EAM (force field) predicts that Co5 W1 (space group P-62m) (on the lattice of CuCo5) has a lowest optical phonon at the zone centre (negative if imaginary) of 125.9 cm⁻¹.
DFT (r2SCAN) gives Ba1 Nb1 O8 P2 (space group C2/m) (+1.5% uniaxial strain along [100]) a lowest optical phonon at the zone centre (negative if imaginary) of 61.13 cm⁻¹.
SevenNet-l3i5 (machine-learned potential) gives Al1 As2 Ga2 N1 (space group Imm2) (+2.25% uniaxial strain along [100]) a lowest optical phonon at the zone centre (negative if imaginary) of 69.77 cm⁻¹.
MACE-MPA-0 (machine-learned potential) predicts that Ag1 Cd1 Cu1 Sn1 Te4 (space group I-4) has a lowest optical phonon at the zone centre (negative if imaginary) of 35.82 cm⁻¹.